pristine (001) facet of m-HfO2, C atom (bonded to 2 H, C and Al, and to Hf of the surface) of intact adsorbed AlEt3, adsorbed at an areal density of 0.95/nm² by r2SCAN+rVV10 (remark: the surface is metastable, as it has a lower form; at best metastable, as a reacted form is lower) => shortest bond length C-H 1.10 Å, longest bond length C-H 1.11 Å, bond length C-C 1.54 Å, bond length C-Al 2.11 Å, bond length C-Hf (to the surface) 2.48 Å, height above the adsorbate-free surface's top heavy atom 1.5 Å
amorphous InGaZnO4 with 6.9 OH groups/nm², C atom (in C4H12N2Sn; bonded to 3 H and N; one of 4 alike) of the adsorbed product of the step O-H* + O-Sn(NMe2)3* → (O)2Sn(NMe2)2* + HNMe2 (earlier: Sn(NMe2)4 binds at O-H and loses NMe2 as HNMe2), adsorbed at an areal density of 0.86/nm² by r2SCAN+rVV10 (remark: one small patch, and a learned potential made the glass; the surface is metastable, as it has a lower form; the product may have lower forms) => shortest bond length C-H 1.09 Å, longest bond length C-H 1.10 Å, bond length C-N 1.45 Å, height above the adsorbate-free surface's top heavy atom 2.7 Å
bare Ir(111), C atom (in a molecule with no bond to the surface; bonded to 3 H and C; one of 4 alike) of intact adsorbed SiH3(NiPr2), coverage 0.98 per nm² by r2SCAN+rVV10 (remark: at best metastable, as a reacted form is lower) => shortest bond length C-H 1.09 Å, longest bond length C-H 1.10 Å, bond length C-C 1.53 Å, height above the adsorbate-free surface's top heavy atom 3.5 Å
clean (0001) surface of β-Si3N4, C atom (bonded to 3 H and N; C-N 1.45 Å; one of 3 alike) of intact adsorbed Zr(NEtMe)4, adsorbed at an areal density of 0.67/nm² by r2SCAN+rVV10 (remark: the surface is metastable, as it has a lower form; partly dissociated, with a bond stretched by over 18%) => shortest bond length C-H 1.09 Å, longest bond length C-H 1.10 Å, height above the adsorbate-free surface's top heavy atom 3.8 Å
clean Ge(100)-p(2×2) with buckled dimers, C atom (bonded to 3 H and C; 3.1 Å above the adsorbate-free surface's top heavy atom) of intact adsorbed AlEt3, adsorbed at an areal density of 0.78/nm² by r2SCAN+rVV10 (remark: at best metastable, as a reacted form is lower) => shortest bond length C-H 1.09 Å, longest bond length C-H 1.10 Å, bond length C-C 1.53 Å